Pb3SeTe2 [#65], pressure: 2 GPa
functional: hybrid DFT (HSE06)
mean density of states in a window of roughly ±0.2 eV centred on E_F: 0.281 states/eV per atom

Mn5Al6 [#71]
functional: DFT (LDA)
remark: doubtful: it includes the strain energy of another functional's geometry
formation enthalpy: -0.15 eV/atom